* gas-phase dissociative ionization e⁻ + B(iPr)3 → B(iPr)2⁺ + iPr + 2 e⁻: ωB97M-V//ωB97X-D3(BJ) (remark: not checked against measurements) thermochemical reaction threshold ΔE(0 K) 9.72 eV
* gas-phase ion-pair formation e⁻ + NbCl5(PMe3) → NbCl5⁻ + PMe3⁺ + e⁻: PBE0-D3(BJ)//ωB97X-D3(BJ) (remark: not checked against measurements) thermochemical reaction threshold ΔE(0 K) 5.82 eV
* gas-phase dissociative ionization e⁻ + LaCl2(OtBu) → LaCl2⁺ + OtBu + 2 e⁻: PBE0-D3(BJ)//ωB97X-D3(BJ) (remark: not checked against measurements) thermochemical reaction threshold ΔE(0 K) 10.84 eV
* gas-phase dissociative electron attachment e⁻ + IrCp(CO)(NCMe) → IrCp(NCMe)⁻ + CO, NCMe: acetonitrile: r2SCAN-D4//ωB97X-D3(BJ) (remark: not checked against measurements) thermochemical reaction threshold ΔE(0 K) 1.37 eV
* gas-phase dissociative electron attachment e⁻ + GaMe2(OAc) → GaMe(OAc)⁻ + CH3: CCSD(T)//ωB97X-D3(BJ) (remark: not checked against measurements) thermochemical reaction threshold ΔE(0 K) 1.86 eV
* gas-phase dissociative ionization e⁻ + YCl2(NEt2) → YCl2⁺ + NEt2 + 2 e⁻: r2SCAN-D4//ωB97X-D3(BJ) (remark: not checked against measurements) thermochemical reaction threshold ΔE(0 K) 10.14 eV
* gas-phase dissociative ionization e⁻ + LaCp2(SH) → LaCp2⁺ + SH + 2 e⁻: B2GP-PLYP-D3(BJ)//ωB97X-D3(BJ) (remark: not checked against measurements) thermochemical reaction threshold ΔE(0 K) 8.71 eV
* gas-phase dissociative electron attachment e⁻ + AsMe2(OtBu) → AsMe(OtBu)⁻ + CH3: CCSD(T)//ωB97X-D3(BJ) (remark: not checked against measurements) thermochemical reaction threshold ΔE(0 K) 1.89 eV
* the gas-phase dissociative ionization e⁻ + AsMe2(SiMe3) → AsMe(SiMe3)⁺ (rearranged) + CH3 + 2 e⁻: B2GP-PLYP-D3(BJ)//ωB97X-D3(BJ) (remark: not checked against measurements) thermochemical reaction threshold ΔE(0 K) 9.84 eV
* gas-phase dissociative electron attachment e⁻ + TaCl3(OiPr)2 → TaCl2(OiPr)2⁻ + Cl: B2GP-PLYP-D3(BJ)//ωB97X-D3(BJ) (remark: not checked against measurements; spin-contaminated) thermochemical reaction threshold ΔE(0 K) 3.15 eV
* gas-phase dissociative electron attachment e⁻ + Pt(OH)(dmap) → Pt(OH) + dmap⁻, dmap: 1-dimethylamino-2-propoxo: ωB97M-V//ωB97X-D3(BJ) (remark: not checked against measurements) thermochemical reaction threshold ΔE(0 K) 2.26 eV
* gas-phase dissociative electron attachment e⁻ + TaCl5(NCMe) → TaCl4(NCMe)⁻ (rearranged) + Cl, NCMe: acetonitrile: ωB97M-V//ωB97X-D3(BJ) (remark: not checked against measurements) thermochemical reaction threshold ΔE(0 K) 0.81 eV
* gas-phase dissociative electron attachment e⁻ + Co(CO)2(NO)(SMe2) → Co(CO)2(NO)⁻ + Me2S: B2GP-PLYP-D3(BJ)//ωB97X-D3(BJ) (remark: not checked against measurements) thermochemical reaction threshold ΔE(0 K) -0.35 eV
* gas-phase dissociative electron attachment e⁻ + ZnCl2(NHMe2) → ZnCl(NHMe2)⁻ (as loosely held pieces) + Cl: CCSD(T)//ωB97X-D3(BJ) (remark: not checked against measurements) thermochemical reaction threshold ΔE(0 K) 3.09 eV
* the gas-phase dissociative ionization e⁻ + Hf(GeH3)Cl3 → Hf(GeH3)Cl2⁺ + Cl + 2 e⁻: CCSD(T)//ωB97X-D3(BJ) (remark: not checked against measurements) thermochemical reaction threshold ΔE(0 K) 12.79 eV
* the gas-phase ion-pair formation e⁻ + RhCl(CO)3 → RhCl(CO)2⁻ + CO⁺ + e⁻: CCSD(T)//ωB97X-D3(BJ) (remark: not checked against measurements) thermochemical reaction threshold ΔE(0 K) 13.03 eV
* gas-phase dissociative ionization e⁻ + ZnCl(NMe2) → ZnCl + NMe2⁺ (rearranged) + 2 e⁻: CCSD(T)//ωB97X-D3(BJ) (remark: not checked against measurements) thermochemical reaction threshold ΔE(0 K) 8.82 eV
* gas-phase dissociative electron attachment e⁻ + BMe2(OPh) → BMe(OPh)⁻ + CH3: PBE0-D3(BJ)//ωB97X-D3(BJ) (remark: not checked against measurements) thermochemical reaction threshold ΔE(0 K) 4.05 eV
* Br⁻ + MoCl4⁺ ion-pair channel of gas-phase MoCl4Br under electron impact: CCSD(T)//ωB97X-D3(BJ) (remark: not checked against measurements; some of this molecule's thresholds have a large triples correction) thermochemical reaction threshold ΔE(0 K) 6.80 eV
* the gas-phase dissociative electron attachment e⁻ + LaCp2H → LaCp2 + H⁻: r2SCAN-D4//ωB97X-D3(BJ) (remark: not checked against measurements) thermochemical reaction threshold ΔE(0 K) 2.08 eV
* the gas-phase ion-pair formation e⁻ + SeCl(NEt2) → Se(NEt2)⁺ + Cl⁻ + e⁻: r2SCAN-D4//ωB97X-D3(BJ) (remark: not checked against measurements) thermochemical reaction threshold ΔE(0 K) 6.48 eV
* gas-phase dissociative ionization e⁻ + Nb(iPr)F4 → Nb(iPr)F3⁺ + F + 2 e⁻: r2SCAN-D4//ωB97X-D3(BJ) (remark: not checked against measurements) thermochemical reaction threshold ΔE(0 K) 12.51 eV
* e + WCl5(THF) → WCl4(THF) + Cl⁻ (dissociative attachment, gas phase), thf: tetrahydrofuran: PBE0-D3(BJ)//ωB97X-D3(BJ) (remark: not checked against measurements) thermochemical reaction threshold ΔE(0 K) -0.69 eV
* gas-phase dissociative ionization e⁻ + TiCl3(dmae) → TiCl2(dmae)⁺ + Cl + 2 e⁻, dmae: 2-dimethylaminoethoxo: PBE0-D3(BJ)//ωB97X-D3(BJ) (remark: not checked against measurements) thermochemical reaction threshold ΔE(0 K) 10.15 eV
* the gas-phase dissociative electron attachment e⁻ + SiCl2(NEt2) → SiCl(NEt2)⁻ + Cl: CCSD(T)//ωB97X-D3(BJ) (remark: not checked against measurements) thermochemical reaction threshold ΔE(0 K) 2.43 eV
* gas-phase dissociative electron attachment e⁻ + SbMe2(OSiMe3) → SbMe2 + OSiMe3⁻: CCSD(T)//ωB97X-D3(BJ) (remark: not checked against measurements) thermochemical reaction threshold ΔE(0 K) 0.79 eV
* ReF5 + O⁺ + 2e⁻ channel in the electron ionization of gas-phase ReOF5: CCSD(T)//ωB97X-D3(BJ) (remark: not checked against measurements; some of this molecule's thresholds have a large triples correction) thermochemical reaction threshold ΔE(0 K) 18.57 eV
* the gas-phase dissociative ionization e⁻ + NbMe5 → NbMe4⁺ + CH3 + 2 e⁻: CCSD(T)//ωB97X-D3(BJ) (remark: not checked against measurements) thermochemical reaction threshold ΔE(0 K) 8.20 eV
* gas-phase dissociative ionization e⁻ + CrO2(NMe2)2 → CrO(NMe2)2 + O⁺ + 2 e⁻: r2SCAN-D4//ωB97X-D3(BJ) (remark: not checked against measurements; the double hybrid and the other functionals disagree) thermochemical reaction threshold ΔE(0 K) 19.42 eV
* gas-phase dissociative ionization e⁻ + In(NH2)(NHtBu)2 → In(NH2)(NHtBu) + NHtBu⁺ (rearranged) + 2 e⁻: PBE0-D3(BJ)//ωB97X-D3(BJ) (remark: not checked against measurements) thermochemical reaction threshold ΔE(0 K) 7.58 eV
* gas-phase dissociative electron attachment e⁻ + Ti(OMe)4(SMe2) → Ti(OMe)4⁻ + Me2S: ωB97M-V//ωB97X-D3(BJ) (remark: not checked against measurements) thermochemical reaction threshold ΔE(0 K) -0.19 eV
* gas-phase dissociative electron attachment e⁻ + MgCpPh → MgCp + Ph⁻: B2GP-PLYP-D3(BJ)//ωB97X-D3(BJ) (remark: not checked against measurements) thermochemical reaction threshold ΔE(0 K) 2.15 eV